Q: What does transition-state theory on ωB97M-V//r2SCAN+rVV10 give for the etch step (*CH2)2(*O)SiF + H2O(g) → (*CH2)(*O)SiF(OH) + *CH3 (H2O breaking the Si-C back bond; CH2 in place of two of the site's O neighbours) on α-cristobalite SiO2(101) with 4.9 Q3 silanols per nm² (surface area of 1.63 nm² per cell) (remark: r2SCAN+rVV10 missed its lab check on barriers)?
A: The log10(rate/s⁻¹) per free site, from the gas at 1 Torr and 25 °C is -27.1, the log10(rate/s⁻¹) per free site, from the gas at 1 Torr and 250 °C is -14.8, the log10(rate/s⁻¹) per free site, from the gas at 1 Torr and 600 °C is -8.1, the log10 of the rate constant (s⁻¹) from the adsorbed state at 25 °C is -24.6, the log10 of the rate constant (s⁻¹) from the adsorbed state at 250 °C is -8.9 and the log10 of the rate constant (s⁻¹) from the adsorbed state at 600 °C is -0.5.

Q: What does transition-state theory on rev-vdW-DF2//r2SCAN+rVV10 give for the etch step (*Si)2(*SiH)SiH + NH3(g) → (*Si)(*SiH)SiH(NH2) + *SiH (NH3 breaking the Si-Si back bond) on (2×1)-reconstructed Si(100) carrying one H on every dimer atom (surface area of 1.18 nm² per cell) (remark: r2SCAN+rVV10 missed its lab check on barriers; a higher saddle may lie on the way)?
A: The log10(rate/s⁻¹) per free site, from the gas at 1 Torr and 25 °C is -16.6, the log10(rate/s⁻¹) per free site, from the gas at 1 Torr and 250 °C is -8.5, the log10(rate/s⁻¹) per free site, from the gas at 1 Torr and 600 °C is -4.0, the log10 of the rate constant (s⁻¹) from the adsorbed state at 25 °C is -10.4 and the log10 of the rate constant (s⁻¹) from the adsorbed state at 250 °C is -1.1.

Task: estimate the transition-state theory on r2SCAN+rVV10 result for the reaction NH3(g) → NH2* + H* (dissociative adsorption) at the two atoms of one dimer (bare Ge and bare Ge) on bare Si(001)-2×1 surface (A = 2.36 nm² per surface cell) (remark: this method missed its lab check on barriers).
Answer: log10(rate/s⁻¹) per free site from the gas at 1 Torr, 600 °C 2.1, log10(rate/s⁻¹) per free site from the gas at 1 Torr, 800 °C 2.2 and log10(rate/s⁻¹) per free site from the gas at 1 Torr, 1000 °C 2.3

Task: estimate the transition-state theory on rev-vdW-DF2//r2SCAN+rVV10 result for the etch step (*Ge)3GeH + CF2(g) → (*Ge)2GeH-CF2-*Ge (CF2 inserting into the Ge-Ge back bond) on (111)-oriented germanium in which every top surface atom carries one H atom (simulation cell of 1.25 nm²) (remark: r2SCAN+rVV10 missed its lab check on barriers).
Answer: log10(r/s⁻¹) for barrier crossing per vacant site from the gas at 1 Torr and 25 °C -6.7, log10(r/s⁻¹) for barrier crossing per vacant site from the gas at 1 Torr and 250 °C -3.3, log10(r/s⁻¹) for barrier crossing per vacant site from the gas at 1 Torr and 600 °C -1.3 and log10 of the rate constant in s⁻¹ for reaction from the adsorbed state at 25 °C 1.6

Q: What does transition-state theory on rev-vdW-DF2//r2SCAN+rVV10 give for the etch step (*N)2(*NH)Si(OH) + HCl(g) → (*N)2(*NH)SiCl + H2O(g) (HCl replacing OH) on (0001) face of beta-Si3N4 carrying 6.0 OH and 6.0 NH groups per square nanometer (simulation cell of 1.50 nm²) (remark: r2SCAN+rVV10 missed its lab check on barriers; a lower path may exist; the surface is metastable, as it has a lower form)?
A: The log10(r/s⁻¹) for barrier crossing per vacant site from the gas at 1 Torr and 25 °C is -23.5, the log10(r/s⁻¹) for barrier crossing per vacant site from the gas at 1 Torr and 250 °C is -12.4, the log10(r/s⁻¹) for barrier crossing per vacant site from the gas at 1 Torr and 600 °C is -6.4, the log10 of the rate constant in s⁻¹ for reaction from the adsorbed state at 25 °C is -18.7, the log10 of the rate constant in s⁻¹ for reaction from the adsorbed state at 250 °C is -5.4 and the log10 of the rate constant in s⁻¹ for reaction from the adsorbed state at 600 °C is 1.7.

Task: estimate the transition-state theory on RPBE//r2SCAN+rVV10 result for the reaction SiH2Cl2(g) → SiHCl2* + H* (dissociative adsorption) at the two atoms of one dimer (bare Si and bare Si) on clean 2×1-reconstructed Si(001) surface with one C atom at the nearest like surface site to which the reaction site is not bonded (A = 2.36 nm² per surface cell) (remark: r2SCAN+rVV10 missed its lab check on barriers).
Answer: log10(rate/s⁻¹) per free site from the gas at 1 Torr, 400 °C -1.5, log10(rate/s⁻¹) per free site from the gas at 1 Torr, 600 °C -0.8, log10(rate/s⁻¹) per free site from the gas at 1 Torr, 800 °C -0.4 and log10(rate/s⁻¹) per free site from the gas at 1 Torr, 1000 °C 0.0